DFT results

orthorhombic Cu2HgSiSe2Te2 (Fmm2), Hg-site Sb, 1 out of 4 / PBEsol / DOS near E_F (about ±0.4 eV): 0.131 states/eV per atom
trigonal cesium thallium zinc antimonide CsTlZn2Sb2 (P-3m1), (11-20) surface, 9.0 Å thick film / HISS / calculated minimum vertical band gap: 1.191 eV
monoclinic Ba4SbBr5 (C2/m), (110) surface, 19.0 Å thick film / HSE12 / calculated minimum vertical band gap: 2.391 eV
tetragonal cesium indium fluoride Cs2InF5 (P4/mmm), Cs-site Rb, 1 out of 8 / PBEsol / substitution energy: 0.18 eV
monoclinic hafnium(IV) nitride (C2/m), (001) surface, 5.4 Å thick film / PBEsol / VBM depth below vacuum: 5.01 eV
orthorhombic Ga3PAs2 (C2221), (110) surface, 15.9 Å thick film / r2SCAN / VBM depth below vacuum: 5.10 eV
La6GeSe5 (C2/m) / SOGGA / calculated band gap: 0.00 eV
orthorhombic CsK2I2Br (Cmmm) / AM05 (remark: doubtful: it includes the strain energy of another functional's geometry) / CsK2Br3–CsK2I3 mixing energy (I4/mmm endmembers as reference): 15.44 meV/atom
cubic ordered Ba4As2Se0.5S0.5 (F-43m) / WC / calculated band gap: 0.91 eV
EuPd3 (Pm-3m), (111) surface, 9.5 Å film / PBEsol / DOS near E_F (about ±0.2 eV): 2.747 states/eV per atom / spin polarization near E_F: 77.41 % / largest single-site spin moment (m_max): 6.633 μ_B
orthorhombic strontium manganese nickel germanide Sr2MnNi3Ge4 (C222), Ni-site Zn (5-fold site), 1 out of 9 / optPBE-vdW / DOS near E_F (about ±0.4 eV): 0.613 states/eV per atom / spin polarization near E_F: 0.98 % / net μ_spin per cell: 8.012 μ_B / largest single-site spin moment (m_max): 3.030 μ_B
FrCsTeCl6 (F-43m) / PBEsol / bulk modulus: 11 GPa
tetragonal lanthanum cobalt antimonide LaCoSb2 (P4/nmm), (100) surface, 6.5 Å thick film / PBEsol / largest single-site spin moment (m_max): 0.209 μ_B
tetragonal Sc-Cu-Al compound Sc5Cu4Al (P4/mmm), (101) surface, 12.6 Å thick film / PBEsol / E_vac − E_F: 3.67 eV
monoclinic ordered ScTa0.5Nb0.5O4 (C2), O-site N (site 4 of 4), 1 out of 32 / r2SCAN / calculated energy of the lowest unoccupied state relative to the highest occupied state: 1.580 eV
Ca2Rh3P (R-3m), neutral Ca vacancy, 24-atom cell, from the pure elements / r2SCAN+SOC / formation energy E_f: 1.97 eV
tetragonal strontium zinc germanide SrZn2Ge2 (P4/nmm), (100) surface, 8.7 Å thick film / rev-vdW-DF2 / DOS near E_F (about ±0.2 eV): 0.323 states/eV per atom
BaCaLa2Rh (P4/mmm) / OFR2 / DOS near E_F (about ±0.4 eV): 1.056 states/eV per atom
trigonal tungsten ruthenium nickel silicide W2RuNi2Si4 (P3m1), (11-20) surface, 3.9 Å thick film / PBEsol / E_vac − E_F: 4.72 eV
Pt5Ni, (010) film, about 12 Å thick / PBEsol / lattice constant a: 3.855 Å / lattice constant b: 3.860 Å / mean nearest-neighbor separation: 2.664 Å / thickness t measured between outermost atomic centres: 9.460 Å
YFeCrSi2 (I-4m2), (100) surface, 7.7 Å film / PBEsol / specific surface energy: 2.25 J m-2
tetragonal Rb2HgGeSe4 (I-42m), (001) surface, 6.9 Å thick film / LDA / VBM depth below vacuum: 5.51 eV
Fe-Co compound Fe2Co3, slab model of the (0001) surface, roughly 8 Å in thickness, a {111} face of the cubic parent, outermost cobalt substituted with nickel / r2SCAN / DOS near E_F (about ±0.2 eV): 0.781 states/eV per atom / spin polarization near E_F: -62.83 % / largest single-site spin moment (m_max): 3.037 μ_B
ZrBrCl, sheet / HSE06 / CBM depth below vacuum: 3.72 eV